InAlPAs (R3m) by PBEsol on HSE06 bands with spin–orbit coupling -> 300 K electron mobility averaged over x, y and z 1103 cm²/Vs, electron mobility in the ab plane at 300 K 1101 cm²/Vs, electron mobility along the c axis at 300 K 1107 cm²/Vs, mean μ_e in the strained plane at 300 K 1101 cm²/Vs, electron mobility perpendicular to the strained plane at 300 K 1107 cm²/Vs, directionally averaged hole mobility at 300 K 185.2 cm²/Vs
AlB2-type zirconium boride, -1% (10-10) biaxial strain by hybrid DFT (HSE06) -> lowest zone-centre optic mode frequency (negative when imaginary) 476.4 1/cm
ZnCdSi2As4 (I-4) by hybrid DFT (HSE06) -> calculated E_g^dir 1.711 eV
CsCl-type MnRh by MS2 -> calculated bandgap 0.0 eV